DFT results

[r2SCAN] ScIn2CrO6 (R3), Mg_Cr center, 1 out of 4: length of lattice vector a = 5.330 Å, unit cell dimension c = 14.18 Å, avg. dopant–NN distance (6 neighbors) = 2.095 Å, relative change in volume per atom = 0.080 %
[HSE06] Ti5Ni7 (P-3m1), (10-10) surface, 12.4 Å film (remark: doubtful: it includes the strain energy of another functional's geometry): surface energy = 2.15 J/m^2